DFT results

According to r2SCAN, a (100)-oriented VUCsO₆ surface (space group No. 14) has an E_ads(H) on an anion of -0.10 eV.